Task: estimate the r2SCAN result for orthorhombic Ni2LaPN (space group Cmcm).
Answer: cell parameter a 3.639 angstrom, lattice constant b 11.18 angstrom, length of lattice vector c 6.744 angstrom, density ρ 7.294 g/cm^3 and mean nearest-neighbor separation 2.171 angstrom

Task: estimate the RPA@r²SCAN result for orthorhombic dicobalt nitride (space group Pnnm).
Answer: enthalpy of formation 0.23 eV atom⁻¹

Task: estimate the r²SCAN+rVV10 result for cubic PdFe4Hf (space group F-43m) (sheared by +6.75% between the [110] and [001] axes).
Answer: D(E) averaged from about 0.2 eV below to about 0.2 eV above EF 0.691 states/eV per atom, spin polarization P close to the Fermi level -63.20 %, largest on-site spin moment 2.680 μB, energy relative to the unstrained structure 18.55 meV per atom and τ 6.578 GPa

Q: What does HSE06 give for tetragonal Ir2Nb (space group I4/mmm) (remark: doubtful: it relaxed to a cell whose proportions differ from the given one's by over 8%)?
A: The D(E) averaged from about 0.2 eV below to about 0.2 eV above EF is 1.028 states/eV per atom, the mean Fermi velocity ⟨vF⟩ is 2.885 10⁵ m/s, the stiffness matrix element C11 is 49.81 GPa, the stiffness matrix element C12 is 573.5 GPa, the stiffness matrix element C13 is 243.7 GPa and the stiffness matrix element C33 is 206.7 GPa.

Task: estimate the HSE06 result for HfPdGa (space group P-6m2) (remark: without LO-TO splitting).
Answer: top zone-centre optical mode 227 cm⁻¹

Task: estimate the r2SCAN result for alpha-tin(II) sulfide (space group Pnma) (under 4.5 GPa pressure).
Answer: longest center-to-vertex distance in the Sn coordination polyhedron 2.635 angstrom and (V − V0)/V0 -11.46 %

Task: estimate the LDA result for cubic CdHe2TiF6 (space group Fm-3m).
Answer: enthalpy of formation -2.50 eV atom⁻¹

Task: estimate the r2SCAN result for tetragonal Ag2BeSiS4 (space group I-4).
Answer: enthalpy of formation -0.68 eV atom⁻¹